When Dy3 Se2 in R-3m is calculated with r²SCAN+rVV10, the rigidity modulus is 40 GPa and the elastic modulus is 100 GPa.
We ran r²SCAN+rVV10 on As2 K2 Si1 in Ibam and found that its rigidity modulus is 12 GPa and its elastic modulus is 31 GPa.